Formula; Symmetry; Case; Functional; Remark; Result
Os2Al3; I4/mmm, No. 139; interstitial O; RPBE + defect scattering theory; "not checked against measurements; spin-orbit coupling would change it"; orientationally averaged specific residual resistivity (dilute limit) 51.1 μΩ cm per at.%
organosilicate glass (SiCOH) with 25% of the bridging O atoms replaced by CH2 (Si32C16O48H32 supercell); -; one CO molecule, at one cell's bottleneck, in a ring of 12 Si, 3 C and 9 O atoms, centred 1.73 Å from the nearest atom of the undisturbed glass, closest contact C to H 2.29 Å; PBE0-D3(BJ) on r²SCAN+rVV10 geometries; "not checked against measurements; the glass is a bond-switching model"; "permeation energy barrier ΔE_perm (top of the easiest pathway through the glass, with the free gas as zero) 0.16 eV; diffusion barrier (highest point on the lowest-barrier path through the glass, relative to the lowest-energy site) 0.46 eV"
clean Si(001)-2×1; -; band of the scissor of SiH2 bonded to C and Ge (one mode per cell) at the reacting site after the step SiH3CH3(g) → SiH2CH3* + H* (at neighbouring atoms of two dimers in one row (bare Ge and bare Ge)), 2.4 nm² cell; rev-vdW-DF2; "not checked against measurements; the product may have lower forms"; integrated IR absorption intensity per cell, polarised along the surface normal 17 km/mol
the gas-phase reaction In(OtBu)3 → In(OtBu)2 + OtBu; -; -; a collision-limit estimate on ωB97M(2)//PBE0-D3(BJ); not checked against measurements; "log₁₀ of the upper-bound high-pressure-limit rate coefficient in s⁻¹ at 200 °C -14.4; log₁₀ of the upper-bound high-pressure-limit rate coefficient in s⁻¹ at 300 °C -8.2; log₁₀ of the upper-bound high-pressure-limit rate coefficient in s⁻¹ at 400 °C -3.9"
α-silicon nitride; -; Ta-for-Si substitution, on the 6c site with 4 N neighbours at a mean 1.74 Å; r²SCAN; -; "Bader charge of the Ta atom in charge state +1 2.63 e; Bader charge of the Ta atom in charge state 0 2.29 e; Bader charge of the Ta atom in charge state -1 1.93 e; Bader charge of the Ta atom in charge state -3 1.64 e; Bader charge of the Ta atom in charge state -4 1.84 e"
rhodium silicide (RhSi); Pnma, No. 62; one H atom captured by the Rh monovacancy, H next to 1 Rh and 1 Si; r²SCAN; rough, from a coarse k-mesh; relaxation volume ΔV_rel -0.5 Å^3
gas-phase DEA reaction AlH2Br + e⁻ → AlHBr + H⁻; -; -; CCSD(T)//ωB97X-D3(BJ); not checked against measurements; thermochemical reaction threshold ΔE(0 K) 2.83 eV
N_O near the a-SiO2/a-InGaZnO4 interface (model 2); -; 1.8 Å into the amorphous SiO2 from interface 1; TASK; "one site in one model; shallow levels aren't counted"; "thermodynamically stable charge state with EF at the valence band maximum of amorphous InGaZnO4 2 e; stable charge state at the CBM of amorphous InGaZnO4 -1 e"
a-HfO2 (6.7 OH/nm²); -; "tetrakis(ethylmethylamido)hafnium adsorbed on a full inhibitor layer of butanethiol (bound by BuSH + OH* → C4H9S* + H2O; 3.3 per nm²), 1.19 nm² cell, gas at 10 Pa"; transition-state theory on r²SCAN+rVV10; "not checked against measurements; one patch of a glass that a learned potential made; with estimated vibrations"; log10 of the equilibrium site occupancy (fraction of sites) by the intact molecule at 250 °C, neglecting reactions -9.3
reaction Rh(hfac)(CO)2(g) + 1/2 BH3(g) → Rh(s) + 1/2 BH2OC(CF3)(CHC(CF3)(O))(g) + 1/2 Hhfac(g) + 2 CO(g); -; Hhfac: hexafluoroacetylacetone (enol), hfac: hexafluoroacetylacetonate; optB88-vdW//rev-vdW-DF2; this method missed its lab check, putting depositions too far uphill; "electronic energy of reaction 0.44 eV; ΔrG at 200 °C, pi = 1 bar for every gas -0.64 eV; ΔrG at 300 °C, pi = 1 bar for every gas -0.86 eV; ΔrG at 400 °C, pi = 1 bar for every gas -1.07 eV"
a-In–Ga–Zn–O with cation ratio In:Ga:Zn = 1:1:4; -; "O atom (bonded to 1 Ga and 3 Zn; 2.94 Å from the defect) at an O vacancy holding two H (charge +2; as one H on metal and a hydroxyl; the missing O was bonded to 2 Ga and 1 Zn; nearest metals Ga at 1.8 Å, Zn at 1.9 Å, Ga at 2.0 Å, Ga at 3.2 Å and Ga at 3.4 Å)"; r²SCAN; "such values missed their lab check; a learned potential made the glass"; "NQCC C_Q for ¹⁷O -3.13 MHz; asymmetry parameter of the nuclear quadrupole interaction 0.23"
the aqueous oxidation of the Ge-Ge bond of GeF3-GeH3 (a cluster model of germanium) by peracetic acid; -; 3 further explicit waters, etchant at 1 mol/L, an alternative to the lowest path found, multistep oxidation; LC-ωPBE-D3(BJ)/SMD//B3LYP-D4; "this method missed its lab check; ωB97M-V's barriers for Ge and SiGe are far above those from measured etch rates"; Gibbs free energy barrier at 25 °C (largest rise from the reactants or any preceding minimum) 114.0 kJ/mol
Ru(tmm)(CO)3 adsorbed on Ru(0001) precovered with 3.1 tmm per nm²; -; 1.59 nm² cell, tmm: trimethylenemethane; optB88-vdW//rev-vdW-DF2; "the same calculation in rev-vdW-DF2 missed its lab check on clean surfaces; an adsorbed state may be short-lived; it binds differently on the clean surface"; change in adsorption energy relative to the clean surface (positive = weaker binding) 2.56 eV
zinc-blende GaAs; F-43m; Sb on Ga's site, neutral, 1e20 defects/cm³; r²SCAN + T-matrix and Boltzmann transport; "this method missed its lab check; rough, as its electronic state depends on the k-points"; "mean phonon-defect scattering rate τ⁻¹ at 0.5 THz from the force-constant perturbation VK alone 1.4 ns⁻¹; mean phonon-defect scattering rate τ⁻¹ at 1 THz from the force-constant perturbation VK alone 220 ns⁻¹; mean phonon-defect scattering rate τ⁻¹ at 1.5 THz from the force-constant perturbation VK alone 170 ns⁻¹; mean phonon-defect scattering rate τ⁻¹ at 2 THz from the force-constant perturbation VK alone 96 ns⁻¹; mean phonon-defect scattering rate τ⁻¹ at 3 THz from the force-constant perturbation VK alone 53 ns⁻¹; mean phonon-defect scattering rate τ⁻¹ at 4 THz from the force-constant perturbation VK alone 8.4 ns⁻¹"
O vacancy in an O-enriched stack of amorphous Al2O3 between W(110) electrodes, 6.2 extra O per nm²; -; 7.5 Å from the electrode's outer plane at interface 1, in the amorphous Al2O3, at a site bonded to 3 Al, 8.8×10¹³ per cm²; r²SCAN; one site in one model; "charge state of the defect when the electrode sets the Fermi level 2 e; shortest Al–Al interatomic distance across the vacancy 3.31 Å"
titanium mononitride (TiN); -; diffusion of the Pd_Ti-v_Ti complex, path: the lowest for long-range travel; RPBE; not checked against measurements; activation barrier for hopping 2.66 eV
α-cristobalite SiO2(101) with 4.9 single silanols per nm²; -; "N atom (in a molecule with no bond to the surface; bonded to 2 C and Si) of intact adsorbed SiMe2(NMe2)2, coverage 0.61 per nm²"; HSE06 ΔSCF on r²SCAN+rVV10 geometries; its lab check passed, but had no case like this; N 1s binding energy (referenced to the vacuum level of the adsorbate-free surface, calibrated to one measured line) 403.96 eV
IGZO (InGaZnO4); P2/m, No. 10; N-vacancy pair (N_O–v_O), Ga and Zn ordered in rows, charge 0, spin 1/2, on the O site with 2 Ga and 2 Zn at a mean 1.99 Å and the O site with 2 Ga and 2 Zn at a mean 2.03 Å, about C1 symmetry, nucleus: Ga with 4 O at 1.90 to 2.07 Å, with the most spin; r²SCAN on HSE06 geometries; "this charge is never the stable one; the isotropic part lacks core polarization; in a test radical the isotropic part was over 25% off the all-electron value"; "isotropic hyperfine parameter a(⁶⁹Ga) 1511 MHz; Ga-69 dipolar hyperfine constant A_dip (A∥ = A_iso + 2A_dip) 46.8 MHz"
gas-phase dissociation HfCp2Cl2⁻ → HfCp2Cl⁻ + Cl; -; -; ωB97M-V//ωB97X-D3(BJ); not checked against measurements; fragmentation energy at 0 K 4.88 eV
reaction Ir(EtCp)* → Ir* + (EtCp)* on Si-terminated IrSi(011) (axes b < a < c); -; -; RPBE//rev-vdW-DF2; this method puts whole depositions too far uphill; reaction energy at infinite separation of the adsorbed species 1.75 eV
gaseous MoCpH(CO)2⁺; -; doublet, cation of: dicarbonyl(cyclopentadienyl)hydridomolybdenum; PBE0-D3(BJ)//ωB97X-D3(BJ); -; quartet-state electronic energy with respect to the doublet state 0.41 eV
elementary step CCCCC* + * → CCC* + C2* on Al-terminated RuAl(100); -; -; rev-vdW-DF2; -; "breaking C–C bond length in the transition state 2.32 Å; ν_imag of the transition state (magnitude, slab frozen) 216 cm^-1; total net Bader charge of the adsorbed species in the TS geometry -4.35 e; ΔZPE‡ (forward) -0.07 eV"
bare NiAl(110); -; "surface Al atom (bonded to 6 Ni and 3 Al, and to O of the adsorbate; 0.1 Å above the adsorbate-free surface's top heavy atom) beside intact adsorbed COS, coverage 1.08 per nm²"; RPBE ΔSCF on r²SCAN+rVV10 geometries; "its lab check passed, but had no case like this; its calibration, in a metal, may not carry over; at best metastable, as a reacted form is lower"; Fermi-referenced Al 2p3/2 XPS binding energy calibrated to a single measured peak 73.00 eV
BaCu2Sb2; P4/nmm, No. 129; r2SCAN structure; r²SCAN with spin–orbit coupling + Boltzmann transport with a constant mean free path; not checked against measurements; "orbital magnetoresistance with the field perpendicular to the current (three-axis average, field × mean free path = 100 T nm) 2.8 %; orbital magnetoresistance with the field perpendicular to the current (three-axis average, field × mean free path = 1000 T nm) 86 %; orbital Δρ/ρ (B ∥ I, three-axis average, Bℓ = 100 T nm) 0.44 %; orbital Δρ/ρ (B ∥ I, three-axis average, Bℓ = 1000 T nm) 7.6 %"
β-gallium(III) oxide; -; Al-vacancy pair (Al_Ga–v_Ga), charge -1, spin 1, on the Ga site with 4 O at a mean 1.84 Å and the Ga site with 4 O at a mean 1.84 Å, about C2h symmetry, nucleus: Al with 6 O at 1.91 to 1.98 Å, part of the defect, 3.73 Å from the atom with the most spin; r²SCAN on HSE06 geometries; the isotropic part lacks core polarization; "isotropic hyperfine parameter a for ²⁷Al -1.46 MHz; ²⁷Al anisotropic hyperfine constant b (A∥ = a + 2b) 0.38 MHz"
one F atom replacing one O atom in amorphous Ga-Zn oxide (Ga:Zn atomic ratio 1:2); -; charge +1, as a fluoride ion, with F bonded to Ga at 1.92 Å, Zn at 2.15 Å, Zn at 2.34 Å; r²SCAN; a learned potential made the glass; "highest local vibrational mode frequency of the defect (harmonic, frozen host) 404 cm^-1; q_Bader of that F -0.80 e"
molybdenum phosphide (MoP); P-6m2, No. 187; interstitial Co; r²SCAN; not checked against measurements; Co defect formation energy (reference: elemental bulk Co) 2.58 eV
the gas-phase reaction PH2F → PH2 + F; -; -; a collision-limit estimate on CCSD(T)//PBE0-D3(BJ); not checked against measurements; "log₁₀ of the upper-bound high-pressure-limit rate coefficient in s⁻¹ at 200 °C -33.7; log₁₀ of the upper-bound high-pressure-limit rate coefficient in s⁻¹ at 300 °C -24.9; log₁₀ of the upper-bound high-pressure-limit rate coefficient in s⁻¹ at 400 °C -18.7"
aqueous cleavage of the Si-H bond of Si(OSiH3)3-H (a cluster model of silicon's native oxide) by water (helped by HF); -; 3 further explicit waters, etchant at 1 mol/L, associative path; ωB97M-V/C-PCM//B3LYP-D4; this method missed its lab check; "relative Gibbs energy of the pre-reactive complex (25 °C, separated reactants as zero) 44.2 kJ/mol; relative Gibbs free energy of TS1 (Si-O bond forming and 2 H transfers, 25 °C, separated reactants set to zero) 106.0 kJ/mol; free energy ΔG of the reaction intermediate referenced to infinitely separated reactants (adduct, 25 °C) 104.1 kJ/mol; ΔG(separated reactants → TS2) at 25 °C (2 H transfers with Si–H bond breaking) 129.9 kJ/mol; relative free energy of the product complex (PC) at 25 °C, with the sum of the isolated reactants set to zero -51.9 kJ/mol"
the aqueous conversion of [FeF3(H2O)3]⁻ (octahedral, quintet) to [FeF3(H2O)2]⁻ (trigonal bipyramidal, quintet); -; balanced by liquid water; ωB97M-V/SMD//B3LYP-D4 with 12 explicit outer waters and a learned potential's vibrations; "not checked against measurements; unsure by about 10 kJ/mol"; standard Gibbs energy difference (products − reactants) at 25 °C 17.0 kJ/mol
H-transfer step from adsorbed CH2CH2CH2C to the Ir(111) surface, CH2CH2CH2C* → CHCH2CH2C* + H*; -; -; optB88-vdW//rev-vdW-DF2; not checked against measurements; reaction energy at infinite separation of the adsorbed species 0.14 eV
amorphous In-Zn oxide (In:Zn = 1:1); -; "O atom (bonded to 2 In and 2 Zn; 2.90 Å from the defect) (the lower in coupling of 2 such) at an O vacancy holding two H (charge 0; as two H on metals; the missing O was bonded to 4 In; nearest metals In at 2.1 Å, In at 2.1 Å, In at 2.3 Å, In at 2.5 Å and In at 3.5 Å)"; HSE06 on r²SCAN geometries; "such values missed their lab check; a learned potential made the glass; includes a lasting rearrangement of the glass"; NQCC C_Q for ¹⁷O -1.85 MHz